Computed values

Si(100)-(2×1), with one H on each dimer atom, reaction B2H6 → B2H5* + H* (opening one of the surface's Si-Si bonds), 1.18 nm² cell by rev-vdW-DF2//r2SCAN+rVV10 (remark: r2SCAN+rVV10 missed its lab check on barriers; a lower path may exist) => surface reaction barrier starting from the adsorbed state 2.83 eV, apparent activation energy relative to the separated reactants 2.63 eV
amorphous SiO2 surface bearing 1.4 free OH groups per square nanometer, etch step (*O)3Si(OH) + HCl(g) → (*O)2SiCl(OH) + *OH (HCl breaking the Si-O back bond), at the Si that starts bonded to O at 1.62, O at 1.64, O at 1.64 and O at 1.66 Å, whose 1.66 Å bond breaks, 1.45 nm² cell by HSE06-D3(BJ)//r2SCAN+rVV10 with a ωB97M-V cluster correction (remark: r2SCAN+rVV10 missed its lab check on barriers; one patch of a glass that a learned potential made; one site of one small amorphous model; other bonds change too; the surface is metastable, as it has a lower form) => E_act (adsorbed reactants → TS) 1.22 eV, ETS (relative to separated reactants) 0.81 eV, reverse barrier 2.26 eV, overall activation energy (maximum energy increase from any state to any subsequent state) 1.22 eV